| crystal | symmetry | case | method | result |
|---|---|---|---|---|
| MoSi2O6 | C2/c | neutral Si-on-Mo antisite, 36-atom cell | HSE | density of states within about 0.4 eV of the Fermi level 0.046 states/eV per atom |
| ScNbSi (100) | P4/nmm | 3.8 Å film | HSE | density of states within about 0.2 eV of the Fermi level 0.684 states/eV per atom |